Simulation summary

## elementary step CH3OH* → CH3* + OH* on the Mo(110) surface precovered by acetylacetonate (2.3 per nm²), 1.75 nm² cell, acac: acetylacetonate
harmonic transition-state theory on rev-vdW-DF2 results
remark: this method missed its lab check on clean surfaces' barriers; the layer rearranges into a lower form than its reference; the layer has a lower arrangement that the search missed; the barrier may be too low, as DFT didn't follow the whole path
log10 of the reverse rate coefficient in s⁻¹ per surface site at 300 °C, for unit coverages of the reacting species: -11.1

## ZnO in the P63mc structure containing 5.9×10²⁰ phosphorus impurities per cubic centimeter on 1.39% of the zinc lattice positions, neutral impurities periodically arranged on sites of 3m symmetry, undoped crystal's r2SCAN cell dimensions, no spin-orbit interaction
r2SCAN results
remark: not checked against measurements
host-core-aligned shift of the valence band maximum (VBM) with doping: 0.014 eV
unfolded spectral weight of the valence band maximum: 88 %
VBM weight on P: 0.0 %
shift of the conduction band minimum on doping, referenced to the host atomic cores: -0.094 eV
conduction-band-edge spectral weight after doping: 96 %
phosphorus character of the conduction band edge: 0.6 %

## extra Ag atom in H-free amorphous silicon oxycarbide with 9% C, defect charge 0, energetically preferred site of each cell, arithmetic mean over cells
r2SCAN results
remark: this method missed its lab check; the glass is a bond-switching model
distance between Ag and the closest atom: 2.79 Å

## RuSi (No. 221), Ni diffusing by the vacancy mechanism, occupying the Ru lattice site, associated with a missing Ru atom
r2SCAN results
remark: not checked against measurements
solute–vacancy binding energy (positive = attractive): 0.29 eV

## loss of one Cl atom from adsorbed SiH2Cl2 to the Co/Si-terminated CoSi2(110) surface, leaving SiH2Cl* and Cl*
rev-vdW-DF2 results
remark: it probably has a faster way to split
length of the breaking Cl-Si bond in the transition state: 2.20 Å
magnitude of the TS imaginary frequency with the slab atoms held fixed: 57 cm-1
net charge on the adsorbate at the saddle point (Bader partitioning): -0.23 e
zero-point energy contribution to the forward activation barrier: -0.03 eV

## cubic Sc2O3 (No. 206), point defect B_O
HSE06 results
most positive thermodynamically stable charge state: 5 e
lowest stable net charge: -3 e

## fluorinated β-phase Ga2O3(010) with 11.6 F per square nanometre, ligand transfer F* + Ga(NMe2)3 → NMe2* + GaF(NMe2)2, which hands NMe2 to a top Ga atom (originally bonded to 3 F and 2 O), surface area of 1.37 nm² per cell
r²SCAN+rVV10 results
remark: the surface is metastable, as it has a lower form
bond length of the newly formed N–Ga bond in the product state: 2.03 Å

## MoP (P-6m2), B trapped at a vacancy of Mo, B next to 3 P and 3 Mo, including the vacancy's formation, B taken from B2H6 with release of H2, removed Mo referred to the pure element
r²SCAN+rVV10 on rescaled r²SCAN geometries results
remark: not checked against measurements
E_sol (no ZPE): 4.07 eV
E_sol incl. r2SCAN ZPE: 3.72 eV